DFT results

the 180° domain wall on (21-30) in wurtzite AlN, an IDB* with a kink every 2½ cells, whose step moves those kinks, at +5% biaxial strain across the polar axis
functional: r²SCAN+rVV10
remark: not checked against measurements
γ$_{DW}$: 221.8 mJ/m²
E$_{a}$ for one-step motion of the whole domain wall, per unit area: 112.1 mJ/m²
threshold field for barrier-free displacement of the whole domain wall at 0 K: 18 MV/cm
ΔP across the domain wall: 222.1 μC/cm2